DFT results

Al-doped rutile TiO2 with 1 Al replacing Ti and 1 interstitial H per 8 formula units, epitaxial (110) film at a biaxial strain of -2%, most stable of the arrangements tested, P1 structure / GGA-PBEsol (remark: not checked against measurements) / lowest Γ-point optical phonon frequency (25-atom cell, no LO-TO splitting) 85 cm-1 / highest Γ-point optical phonon frequency (25-atom cell, without LO-TO splitting) 3140 cm-1